Computed values

PET-OMAD-S (machine-learned potential) predicts that Cd2SnPbBi4 (I-4) has a polycrystalline shear modulus in the Voigt-Reuss-Hill approximation of 9.23 GPa, a polycrystalline Young's modulus (Hill) of 25.37 GPa, an ω_max(Γ) of the simulation cell of 141.2 cm⁻¹, an E_mix (ref. CdSnBi2 and CdPbBi2, both I-42d) of -0.190 meV per atom, a ν (Hill average) of 0.375 and a polycrystalline longitudinal elastic wave velocity vl of 2.473 km/s.
r2SCAN predicts that cubic Ba2ErPO6 (Fm-3m) (+1.6% uniaxial strain along [110]) has a max. atomic spin moment ms of 2.916 Bohr magnetons, a total energy per atom referenced to zero strain of -154.4 meV per atom and an applied uniaxial stress (σ > 0 for tension) of 3.524 GPa.
HSE06 gives K3ClBr2 (P-3m1) a computed minimum direct band gap of 5.617 eV.
PBEsol gives CsKAuP (Ama2) (remark: without LO-TO splitting) a highest Γ-point phonon frequency of 309 cm⁻¹.
vdW-DF3-opt1 predicts that tetragonal intermetallic CuInSn (P4/nmm) (remark: doubtful: it includes the strain energy of another functional's geometry) has an energy per atom referenced to the F-43m structure of 4.71 meV per atom.
r2SCAN predicts that tetragonal Ti2PdFeZn2In2 (P-4m2) (remark: doubtful; without LO-TO splitting) has a highest Γ-point phonon frequency of 248 cm⁻¹.
PBEsol gives orthorhombic Cs2Fe4Se3S (Amm2) a bulk modulus K of 62 GPa.
HSE06 predicts that SrMg5Sb4 (P-3m1) has a computed minimum direct band gap of 1.795 eV.